| compound | space group | case | method | result |
|---|---|---|---|---|
| alpha-gallium nitride | - | Na_Ga defect, net charge 0, S = 1 spin state, roughly Cs-symmetric | DD-PBE0 on HSE06 geometries | total spin-up minus spin-down population of the Ga atoms -0.04 electrons; total spin-up minus spin-down population of the N atoms 1.99 electrons; total spin-up minus spin-down population of the Na atoms 0.05 electrons |
| IGZO | P2/m | Mn_Ga defect, Ga/Zn row ordering, q = +2, S = 1, near-Cs symmetry | PBEsol on HSE06 geometries | total spin-up minus spin-down population of the Ga atoms 0.01 electrons; total spin-up minus spin-down population of the In atoms 0.01 electrons; total spin-up minus spin-down population of the Mn atoms 1.71 electrons; total spin-up minus spin-down population of the O atoms 0.27 electrons; total spin-up minus spin-down population of the Zn atoms 0.00 electrons |